YPtIn5 (P4/mmm) was studied in r2SCAN meta-GGA, where its nearest-neighbour Pt–In distance equals 2.79 Å, its minimum In–In interatomic distance equals 3.03 Å and its nearest-neighbour Y–In distance equals 3.22 Å.
Na2SrBe2F8 (R-3m) was studied in r2SCAN meta-GGA, where its electron mass m* in the basal (ab) plane equals 0.54 m₀ and its electron effective mass along the c axis equals 0.65 m₀.
Within r2SCAN meta-GGA, monoclinic AgAs2O6 (C2/m) (remark: elastically unstable) is found to have a C44 of -3.1 GPa, a C55 of 64.0 GPa, a C66 of 70.7 GPa, a C15 of 36.1 GPa, a C25 of -7.4 GPa and a C35 of 26.5 GPa.
Within r2SCAN meta-GGA, CsBaSiO3(OH) (P21) is found to have a formation energy per atom of -2.53 eV/atom.